monoclinic HfO2 [P21/c], W_Hf–V_O complex, O site type: 4 × Hf at mean 2.20 Å, spin polarization 1 μB at q = +1 and 2 μB at q = 0 by HSE06 → mass-weighted displacement ΔQ between the charge states (+1/0) 1.96 amu^½ Å, largest displacement of an atom between the charge states (+1/0) 0.09 Å